Formula  System  Theory  Remark  Heat of formation [eV atom⁻¹]
Al2TeSe  sheet  LAK  doubtful: it includes the strain energy of another functional's geometry  -0.6